{"formula": "Mg3ZnSi4O12", "sg": "C2", "xc": "GGA-PBE", "remark": "doubtful: it includes the strain energy of another functional's geometry", "energy of mixing from MgSiO3 and ZnSiO3 in the C2/c structure [meV/atom]": 4.219}
{"formula": "ordered Sc0.75In0.25N", "sg": "C2/m", "case": "Sn-on-In substitution, 1-in-6 replacement", "xc": "GGA-PBE", "lattice constant a [Å]": 14.05, "lattice constant b [Å]": 3.230, "lattice constant c [Å]": 10.65, "mean distance from the doped site to its 6 nearest neighbours [Å]": 2.256, "change in volume per atom [%]": -0.276}
{"formula": "TaVN2", "sg": "P-6m2", "case": "(11-20) surface, 7.1 Å film", "xc": "GGA-PBEsol", "density of states within about 0.2 eV of the Fermi level [states/eV per atom]": 0.413, "spin polarisation near the Fermi level [%]": -9.06}
{"formula": "Heusler MnRh2Ge", "sg": "Fm-3m", "xc": "GGA-PBE", "net magnetic moment [μB per atom]": 1.16, "experiment": "saturation moment per atom = 1.07 μB (L21, spontaneous magnetisation at 4.2 or 5 K)"}